compound	space group	functional	lowest optical phonon at the zone centre (negative if imaginary) [cm⁻¹]
BeHgZnTe3	#44	PET-OMat-S+D3(BJ) (machine-learned potential)	26.82
CaBiBS4	C2/m	rVV10	21.12
BeZn3S4	#121	PET-OMat-S (machine-learned potential)	102.0
Ti2Se3	#11	PET-OMat-S (machine-learned potential)	93.02